First-principles data

WNi6Ga in P4/mmm
functional: HSEsol
near-Fermi-level density of states (DOS, window half-width ≈ 0.4 eV): 0.528 states/eV per atom

monoclinic Bi3SbSe2Te4 in Pm
functional: rev-vdW-DF2
E_f: -0.3 eV/atom